First-principles data

WSeTe, atomically thin sheet, bilayer, one layer rotated by 180°, Te directly above Se
functional: DFT-HSE06
calculated E<sub>g</sub> (direct): 1.409 eV

orthorhombic Zr<sub>2</sub>Hf<sub>2</sub>H<sub>7</sub>O (No. 35), (1+1) SL
functional: AM05
remark: doubtful: it includes the strain energy of another functional's geometry
ΔH<sub>f</sub>: -0.95 eV/atom

wurtzite GaAs
functional: PBE+D3
average electron effective mass: 0.04 m_e
lab value: GaAs (zincblende, F-43m): electron mass = 0.068 m_e

hexagonal Ag<sub>2</sub>La (No. 191)
functional: DFT-PBEsol
calculated E<sub>g</sub>: 0.00 eV

BaSrZn2N2F2 (P4mm), 1 + 1 superlattice
functional: mBJ
calculated E<sub>g</sub>: 2.42 eV

AlInB4P4As2 (P-4m2), 2 + 2 superlattice
functional: SevenNet-0 (machine-learned potential)
ΔH<sub>f</sub>: -0.14 eV/atom

TaS2, sheet, two layers, turned 180°, S over Ta
functional: r2SCAN+D3(BJ)
cell length a: 3.369 Å
mean nearest-neighbor separation: 2.466 Å
thickness between the outermost atoms: 9.064 Å
spacing d between monolayer centers in the bilayer: 6.030 Å

CoPdSbAs (Pmm2)
functional: DFT-r2SCAN
calculated E<sub>g</sub>: 0.00 eV

InS, sheet, two layers, parallel, S over S
functional: PBE+D3(BJ)
cell length a: 3.872 Å
mean nearest-neighbor separation: 2.537 Å
thickness between the outermost atoms: 14.01 Å
spacing d between monolayer centers in the bilayer: 8.811 Å

Zn2TeS (Cm)
functional: SevenNet-l3i5 (machine-learned potential)
ΔH<sub>f</sub>: -0.57 eV/atom

WTe<sub>2</sub>, atomically thin sheet, bilayer, parallel stacking, Te over Te
functional: SCAN
IP: 4.76 eV

Bi<sub>2</sub>S<sub>3</sub>, atomically thin sheet, 2L, parallel, top-layer S over bottom-layer Bi
functional: PBE+D3(BJ)
calculated E<sub>g</sub> (direct): 0.836 eV